First-principles data

[r²SCAN molecular dynamics] Cu(111) with 9.1 nm⁻² of Cl added to the clean surface, one impact of a neutral 35 eV Ar atom, perpendicular impact on a slab at 0 K, lateral offsets of 0.84 Å from Cl lying 1.6 Å above the uppermost host atom and 0.17 Å from Cu lying 0.4 Å below it, depth positive below that atom (remark: one trajectory, not a mean): projectile kinetic energy at 38.1 fs = 11.63 eV, projectile kinetic energy at 56.4 fs = 7.70 eV, projectile kinetic energy at 94.1 fs = 4.13 eV, projectile kinetic energy at 138 fs = 4.37 eV, projectile kinetic energy at 166.2 fs = 4.42 eV
[r²SCAN molecular dynamics] bare Si0.5Ge0.5(100)-p(2×2) with asymmetric dimers, one impact of a neutral 50 eV Ar atom, θ = 0° from the surface normal, impact parameter b = 0.68 Å (Ge, depth 4.4 Å) and 1.25 Å (Si, depth 5.8 Å), T_slab = 0 K, depth = 0 at the topmost host atom, negative above (remark: one trajectory, not a mean): projectile kinetic energy at 26.4 fs = 43.37 eV, projectile kinetic energy at 31 fs = 38.71 eV, projectile kinetic energy at 38.5 fs = 7.21 eV, projectile kinetic energy at 75.8 fs = 2.25 eV, projectile kinetic energy at 206.8 fs = 1.81 eV, projectile kinetic energy at 332.8 fs = 1.10 eV